crystal	symmetry	theory	result
TaRuRhCu	Pmmm	MACE-MPA-0 (machine-learned potential)	formation energy per atom -0.3 eV per atom
Sr3Si5	P-62m	DFT-r2SCAN	volume 25 Å³/atom